Computed values

| Compound | Symmetry | System | Method | Remark | Result |
|---|---|---|---|---|---|
| rhombohedral Ga7Sb5As2 | R3m | - | r2SCAN | - | cell parameter a 4.251 Å; cell parameter along the c axis 72.72 Å; mass per unit volume 5.458 g/cm^3; average nearest-neighbor distance ⟨dNN⟩ 2.571 Å; shortest As nearest-neighbour distance 2.454 Å; longest As bond length in the first coordination shell 2.561 Å |
| orthorhombic SnPtSe4 | Imma | - | PET-MAD-S 1.6 (machine-learned potential) | - | atomic volume 25.8 Å3/atom |
| tetragonal B2NP | I-42d | - | GFN1-xTB (tight binding) | - | elastic stiffness constant C13 138.8 GPa; elastic stiffness constant C33 442.6 GPa; elastic stiffness constant C44 242.8 GPa; ν_VRH 0.171; calculated Vickers hardness (empirical relation) 30.98 GPa; aggregate compressional wave velocity VP 12.74 km/s |
| orthorhombic ZrNi3 | Fmmm | - | r2SCAN | - | density of states within about 0.4 eV of the Fermi energy 0.828 states/eV per atom; highest zone-center phonon frequency of the computed cell 249.3 cm⁻¹ |
| hexagonal ordered Mg0.5Cd0.5S0.5Se0.5 | P6_3mc | - | PET-OMat-S (machine-learned potential) | - | K0 48 GPa |
| triclinic silver(II) sulphate | P-1 | (010) biaxial strain, ε = -3% | PBEsol | - | frequency of the lowest Γ-point optical mode (negative values denote imaginary frequencies) 67.99 cm⁻¹ |
| Cu2Zn3 | R-3m | - | r²SCAN+D3(BJ) | - | density of states within about 0.2 eV of the Fermi energy 0.202 states/eV per atom |
| orthorhombic TiNbRh4Al2 | Pmm2 | - | PBEsol | - | VRH shear modulus G 69.30 GPa; E_VRH 186.1 GPa; ν_VRH 0.342; aggregate compressional wave velocity VP 5.760 km/s; isotropic aggregate VS 2.820 km/s; Debye temperature derived from elastic moduli 387.2 K |
| tetragonal ordered Na0.5Li0.5GaS2 | I-4 | - | r2SCAN | - | electron effective mass 0.35 m₀ |
| Lu2Si2O7 | P21/c | - | r2SCAN | - | low-frequency dielectric constant 9.0 |
| cubic TiOsTe | F-43m | - | PBEsol+DMFT | - | largest persistent d-electron local moment in the paramagnet 0.000 Bohr magnetons; instantaneous d-shell moment (maximum over sites) 1.536 Bohr magnetons |
| monoclinic Ba4Tl3InBi4 | Cm | - | r2SCAN | - | highest zone-center phonon frequency of the computed cell 111.7 cm⁻¹ |
| rhombohedral CaSc2ZrO6 | R3 | - | MACE-MPA-0+D3(BJ) (machine-learned potential) | without LO-TO splitting | maximum zone-center phonon frequency (no LO-TO splitting) 634 cm⁻¹ |
| monoclinic RbVBr6 | C2/m | keeping the RbVCl6 lattice | PBEsol | without LO-TO splitting | maximum zone-center phonon frequency (no LO-TO splitting) 238 cm⁻¹ |
| HfMoNiSi2 | I-4m2 | - | HSE06 | without LO-TO splitting | maximum zone-center phonon frequency (no LO-TO splitting) 522 cm⁻¹ |
| tetragonal ordered In0.25Ga0.5Al0.25Sb | I-4 | - | PET-OMat-S (machine-learned potential) | - | formation energy per atom -0.13 eV per atom |